Within DFT-LDA, wurtzite-structure AlN containing 16.7 at.% calcium and 16.7 at.% hafnium relative to total cations ((0001) epitaxial film, biaxial strain of -1%, alloy modelled by one Al32Ca8Hf8N48 SQS, spatially uniform P reversal passing through hexagonal BN-like layers) (remark: not checked against measurements) is found to have a switching barrier of 331.0 meV per formula unit, an energy of the reversed state relative to the start, with the dopants left in place of -15.7 meV per formula unit and a spontaneous polarization (half the charge switched along c) of 118.6 μC/cm².
wurtzite-structure GaN containing 4.17 at.% strontium and 4.17 at.% hafnium relative to total cations (zero external stress, single Ga44Sr2Hf2N48 SQS cell, concerted ferroelectric switching via layered hexagonal geometry) was studied in HSE06 on r2SCAN+rVV10 geometries (remark: not checked against measurements), where its switching barrier equals 431.5 meV per formula unit.